Within SevenNet-0 (machine-learned potential), Ga5Al3N3Sb3As2 in P3m1 (remark: doubtful: the cell and its end members may not have kept one structure) is found to have an energy of mixing from Ga5Al3N3As5 and Ga5Al3N3Sb5 in the P3m1 structure of -5.163 meV/atom. Within PBE, a neutral missing Li atom in rhombohedral LiGaS2 (lithium thiogallate) in R3m (28-atom cell, chemical potentials of the pure elements) is found to have a formation energy of 3.28 eV.